Simulation summary

Task: estimate the PBEsol result for Zr6ZnSb2 in P-62m.
Answer: formation energy -0.58 eV/atom

Q: What does LDA give for BaIn2Ir4Sn4 in I-42m (remark: doubtful: it includes the strain energy of another functional's geometry)?
A: The formation energy is -0.39 eV/atom.

Q: What does OFR2 give for Co$_3$Ni in No. 166 (remark: doubtful: it includes the strain energy of another functional's geometry)?
A: The formation energy is 0.01 eV/atom.

Task: estimate the HSE06 result for Mn$_2$Fe$_3$Ni$_7$ in No. 22 (remark: doubtful: it includes the strain energy of another functional's geometry).
Answer: formation energy -0.14 eV/atom

Task: estimate the SevenNet-l3i5+D3(BJ) (machine-learned potential) result for CsRbBr$_2$F$_2$ in No. 107.
Answer: formation energy -2.00 eV/atom

Task: estimate the MACE-MPA-0 (machine-learned potential) result for MnRe3Al2 in Amm2.
Answer: formation energy -0.25 eV/atom

Q: What does r2SCAN give for CsPbAs in No. 160?
A: The formation energy is -0.49 eV/atom.

Q: What does revTPSS give for Rb$_2$NaMnH$_6$ in No. 164 (remark: doubtful: it includes the strain energy of another functional's geometry)?
A: The formation energy is -0.15 eV/atom.